Calculated properties

S adsorbed on clean Ru(10-10), coverage 2.2 nm⁻², surface unit cell of 0.92 nm² | r2SCAN+rVV10 (remark: r2SCAN+rVV10's magnetism here may be an artefact) | mean Bader charge (added S bonded to 4 Ru) -0.55 e | mean S-Ru bond length (added S bonded to 4 Ru) 2.384 Å